Measurements on unstrained ZnS (zincblende, F-43m) find an electron mass of 0.34 m_e (average mass at zone centre). DFT (PBEsol) gives zinc-blende ZnS in F-43m (-1% uniaxial strain along [110]) a mean electron effective mass of 0.17 electron masses.